| Crystal | Space group | Method | Calculated E_gap [eV] |
|---|---|---|---|
| ScBeB₂ | Cmcm | r²SCAN | 0.00 |
| Mg₄BeB₇ | P6̄m2 | r²SCAN | 0.00 |